First-principles data

PBEsol on rescaled r²SCAN geometries gives brittle cleavage along a (0001) sheet of Co solutes occupying Ru lattice sites in Ru (space group P6_3/mmc) (7.9 Co atoms/nm² (1 per 2 primitive surface cells), charge-neutral supercell, cleaved between atomic layers 2.13 Å apart) (remark: not checked against measurements; may be of another magnetic state) a change in rigid work of separation per Co atom relative to the pure crystal of -0.23 eV, an ideal cleavage strength (rigid separation, estimated at the opening where the r2SCAN stress peaks) of 40.1 GPa and a relative change in maximum cleavage stress with respect to the pristine crystal, estimated at the separation where the r²SCAN traction peaks of -4.7 %.